crystal; case; theory; remark; result
free pair of neutral germanium and niobium atoms; state: lowest found, energy reference: free atoms; scalar-relativistic ωB97M-V; not checked against measurements; "V(r = 0.3 Å) 8339.1 eV; V(r = 0.35 Å) 5623.7 eV; V(r = 0.4 Å) 3888.6 eV; V(r = 0.45 Å) 2786.6 eV; V(r = 0.5 Å) 2062.6 eV; V(r = 0.6 Å) 1098.6 eV"
free pair of neutral arsenic and platinum atoms; state: lowest found, energy reference: free atoms; scalar-relativistic ωB97M-V; "not checked against measurements; lacks spin-orbit coupling, which matters here"; "V(r = 1.1 Å) 126.8 eV; V(r = 1.2 Å) 77.89 eV; V(r = 1.3 Å) 47.08 eV; V(r = 1.4 Å) 27.68 eV; V(r = 1.5 Å) 15.38 eV; V(r = 1.6 Å) 7.616 eV"
free pair of neutral oxygen and indium atoms; state: lowest found, energy reference: free atoms; scalar-relativistic r2SCAN; not checked against measurements; "V(r = 1.1 Å) 36.04 eV; V(r = 1.2 Å) 20.39 eV; V(r = 1.3 Å) 10.33 eV; V(r = 1.4 Å) 4.042 eV; V(r = 1.5 Å) 0.237 eV; V(r = 1.6 Å) -1.951 eV"
free pair of neutral sulfur and ruthenium atoms; state: lowest found, energy reference: free atoms; scalar-relativistic r2SCAN; not checked against measurements; V(r = 2 Å) -4.331 eV
free pair of neutral phosphorus and niobium atoms; state: lowest found, energy reference: free atoms; scalar-relativistic MP2; "not checked against measurements; less sure, as one determinant describes the pair poorly"; V(r = 1.2 Å) 43.46 eV
free pair of neutral copper and selenium atoms; state: lowest found, energy reference: free atoms; scalar-relativistic ωB97M-V; not checked against measurements; "V(r = 0.6 Å) 865.2 eV; V(r = 0.7 Å) 503.6 eV; V(r = 0.8 Å) 291.6 eV; V(r = 0.9 Å) 167.1 eV; V(r = 1 Å) 98.64 eV; V(r = 1.1 Å) 59.83 eV"
free pair of neutral germanium and platinum atoms; state: lowest found, energy reference: free atoms; scalar-relativistic MP2; "not checked against measurements; lacks spin-orbit coupling, which matters here"; "V(r = 1.6 Å) 4.676 eV; V(r = 1.8 Å) -2.941 eV; V(r = 2 Å) -5.361 eV"
free pair of neutral strontium and technetium atoms; state: lowest found, energy reference: free atoms; scalar-relativistic Hartree-Fock; not checked against measurements; "V(r = 1.3 Å) 54.90 eV; V(r = 1.4 Å) 36.56 eV; V(r = 1.5 Å) 24.73 eV; V(r = 1.6 Å) 17.14 eV; V(r = 1.8 Å) 8.690 eV; V(r = 2 Å) 4.979 eV"